Simulation summary

formula & space group & case & method & remark & result \\
\hline
CaGeO3 perovskite & Pnma & +1% uniaxial strain along [001] & r2SCAN+D3(BJ) & without LO-TO splitting & highest Γ-point phonon frequency 803 cm⁻¹ \\
europium dicarbide & I4/mmm, #139 & (001) biaxial strain, ε = +2% & DFT-r2SCAN & doubtful: the average over energy may be far from the value at the Fermi level itself, and can even change the other way & N(E) within ~0.2 eV of EF 1.642 states/eV per atom; mean Fermi velocity ⟨vF⟩ 0.713 10⁵ m/s; spin polarization near the Fermi level 94.03 % \\
BeGaAlSe₄ & I4̄, #82 & (001) biaxial strain, ε = +0.8% & DFT-HSE06 & - & cell volume per atom 23 Å3/atom \\
Cr3Si-type trimolybdenum silicide & - & - & DFT-r2SCAN & - & min. optical phonon freq. at Γ (imag. as negative) 147.4 cm⁻¹ \\
KCu4P3 & R-3m & - & DFT-HSE06 & - & cell volume per atom 18 Å3/atom \\
KCdI₂Br & P4/mmm, #123 & - & DFT-HSE06 & - & cell volume per atom 39 Å3/atom \\
Ca₂Zn₂SiGe & P6̄m2, #187 & - & DFT-r2SCAN & - & E_form -0.6 eV atom⁻¹ \\
NaAlPH & P6₃mc, #186 & - & DFT-r2SCAN & without LO-TO splitting & highest Γ-point phonon frequency 1671 cm⁻¹ \\
Sr₂HfSe₄ & Pbam, #55 & - & DFT-PBEsol & - & calculated bandgap energy 0.9 eV \\
Lu₂RuNi₃ & R3̄m, #166 & -3.6% (101̄0) biaxial strain, out-of-plane dimension fixed & TM & - & N(E) within ~0.2 eV of EF 0.859 states/eV per atom \\
CeCoIrGe2 & I-4m2 & - & PET-OMat-S (machine-learned potential) & - & cell volume per atom 17 Å3/atom \\
Fe7Ni & Im-3m & - & WC & - & N(E) within ~0.2 eV of EF 1.038 states/eV per atom; spin polarization near the Fermi level -16.09 %; largest single-site spin moment (m_max) 2.534 Bohr magnetons \\
MgSO4 & Pmn21 & - & DFT-PBEsol & - & min. optical phonon freq. at Γ (imag. as negative) 159.2 cm⁻¹; isotropic average of the lattice thermal conductivity tensor at room temperature 5.218 W m⁻¹ K⁻¹; orientation-averaged phonon thermal conductivity at room temperature for isotopically pure material 5.252 W m⁻¹ K⁻¹ \\
RbSrIrH₆ & F4̄3m, #216 & - & DFT (LDA) & - & bulk modulus B 41 GPa \\
PdAl₅ & I4/mcm, #140 & - & HSEsol & - & N(E) within ~0.4 eV of EF 0.214 states/eV per atom \\
CaBi2SnO6 & R3 & - & DFT-PBEsol & - & Hill shear modulus 33.23 GPa; Young's modulus (Voigt–Reuss–Hill average) 89.08 GPa; C11 166.1 GPa; C12 113.5 GPa; C13 53.25 GPa \\
GaB₅P₆ & P31m, #157 & - & DFT-r2SCAN & - & crystallographic density Dx 3.321 g/cm3; mean distance to the closest neighbouring atom 2.002 Å; lattice parameter a 5.717 Å; c 5.470 Å; mean Ga–neighbor distance (4 nearest neighbors) 2.264 Å; mean B–neighbor distance (4 nearest neighbors) 1.992 Å \\
Sc₃TaO & Pm3̄m, #221 & - & DFT-PBEsol & without LO-TO splitting & highest Γ-point phonon frequency 419 cm⁻¹ \\
Ruddlesden-Popper Ba2SnO4 & I4/mmm & +3% shear strain between [001] and [100] & DFT-HSE06 & without LO-TO splitting & highest Γ-point phonon frequency 607 cm⁻¹ \\
Ta₂Nb₂CN & P3m1, #156 & (112̄0) biaxial strain, ε = +2% & HSE12s+SOC & - & N(E) within ~0.2 eV of EF 0.337 states/eV per atom; E_strain 17.80 meV atom⁻¹; average in-plane stress (tensile positive) 10.40 GPa \\
ZnY₂Sc & P4/mmm, #123 & - & DFT-PBEsol & - & intrinsic resistivity at 300 K 76 uOhm cm \\
alpha-boron & R3̄m, #166 & ε_[112̄0] = +0.75%, uniaxial & DFT-PBEsol & - & E_strain 0.531 meV atom⁻¹; σ (uniaxial, tension positive) 3.128 GPa \\
BaCo2C2 & I4/mmm & - & DFT-r2SCAN & - & cell volume per atom 13 Å3/atom \\
MgZr2In & Fm-3m & - & DFT-r2SCAN & - & E_form -0.2 eV atom⁻¹ \\